Crystal, Case, Functional, Remark, Result
"4H-SiC(0001), with one OH on each top Si atom", "ordered monolayer of the aminosilane C12H29NSi (O-H* + R-SiMe2(NMe2) → O-SiMe2R* + HNMe2, R = octyl), 2.44 molecules per nm², 1 per cell", optB88-vdW on rev-vdW-DF2 geometries, not checked against measurements; on the hexagonally stacked one of this polytype's two terraces, "reaction energy per molecule (from the uncoated surface and the gas, negative if favourable) -0.91 eV"
(111) face of bare silver, "ordered monolayer of the phosphonic acid C11H23O3P (R-PO(OH)2 → RPO3H* + ½ H2, R = undec-10-enyl), coverage 4.63 molecules nm⁻², 1 per surface cell", BEEF-vdW on rev-vdW-DF2 geometries, not checked against measurements, "reaction energy per molecule (from the uncoated surface and the gas, negative if favourable) -1.23 eV; work function of the uncoated surface 4.65 eV"
(111) face of bare gold, "ordered monolayer of the phosphonic acid C11H26NO3P (R-PO(OH)2 → RPO3H* + ½ H2, R = 11-aminoundecyl), coverage 3.92 molecules nm⁻², 2 per surface cell", rev-vdW-DF2, not checked against measurements; without the herringbone reconstruction, "reaction energy per molecule (from the uncoated surface and the gas, negative if favourable) -1.34 eV; reaction energy per area (from the uncoated surface and the gas, negative if favourable) -5.2 eV/nm²; work function of the uncoated surface 5.49 eV"
(110) face of bare copper, "ordered monolayer of the phosphonic acid C4H11O3P (R-PO(OH)2 → RPO3H* + ½ H2, R = butyl), coverage 3.72 molecules nm⁻², 1 per surface cell", optB88-vdW on rev-vdW-DF2 geometries, not checked against measurements; a thicker slab binds a little more weakly, "reaction energy per molecule (from the uncoated surface and the gas, negative if favourable) -2.44 eV"
(110) face of bare tantalum, "ordered monolayer of the thiol C6HF5S (R-SH → RS* + ½ H2, R = pentafluorophenyl), coverage 4.35 molecules nm⁻², 2 per surface cell", BEEF-vdW on rev-vdW-DF2 geometries, not checked against measurements, "reaction energy per molecule (from the uncoated surface and the gas, negative if favourable) -2.62 eV; work function of the uncoated surface 5.01 eV"
pristine RuAl(110), "ordered monolayer of the carboxylic acid C7H6O2 (R-COOH → RCOO* + ½ H2, R = phenyl), coverage 3.99 molecules nm⁻², 2 per surface cell", BEEF-vdW on rev-vdW-DF2 geometries, not checked against measurements; r2SCAN+rVV10's magnetism here may be an artefact, "reaction energy per molecule (from the uncoated surface and the gas, negative if favourable) -1.37 eV; work function of the uncoated surface 4.91 eV"
"bare tetragonal SrTiO3(001), TiO2-ended", "ordered monolayer of the carboxylic acid C5H10O2 (R-COOH → RCOO* + H*, R = butyl, H* on a surface anion), coverage 4.95 molecules nm⁻², 3 per surface cell", BEEF-vdW on rev-vdW-DF2 geometries, not checked against measurements, "reaction energy per molecule (from the uncoated surface and the gas, negative if favourable) -1.62 eV"
pristine NiAl(110), "ordered monolayer of the alkyne C8H6 (R-C≡CH → RCC* + ½ H2, R = phenyl), coverage 3.46 molecules nm⁻², 2 per surface cell", BEEF-vdW on rev-vdW-DF2 geometries, not checked against measurements, "reaction energy per molecule (from the uncoated surface and the gas, negative if favourable) -0.99 eV; work function of the uncoated surface 4.91 eV"
(111) face of bare iridium, "ordered monolayer of the alcohol C10H5F17O (R-OH → RO* + ½ H2, R = 1H,1H,2H,2H-perfluorodecyl), coverage 2.62 molecules nm⁻², 1 per surface cell", optB88-vdW on rev-vdW-DF2 geometries, not checked against measurements; a thicker slab probably binds a little more strongly, "reaction energy per molecule (from the uncoated surface and the gas, negative if favourable) -1.02 eV"
clean wurtzite ZnO(10-10) slab, "ordered monolayer of the thiol C12H23F3S (R-SH → RS* + H*, R = 12,12,12-trifluorododecyl, H* on a surface anion), coverage 2.39 molecules nm⁻², 2 per surface cell", optB88-vdW on rev-vdW-DF2 geometries, not checked against measurements, "reaction energy per molecule (from the uncoated surface and the gas, negative if favourable) -3.23 eV"
pristine TiC(100), "ordered monolayer of the phosphonic acid C12H27O3P (R-PO(OH)2 → RPO3H* + ½ H2, R = dodecyl), coverage 4.29 molecules nm⁻², 2 per surface cell", rev-vdW-DF2, not checked against measurements, "reaction energy per molecule (from the uncoated surface and the gas, negative if favourable) -2.70 eV; reaction energy per area (from the uncoated surface and the gas, negative if favourable) -11.6 eV/nm²; work function of the uncoated surface 4.71 eV"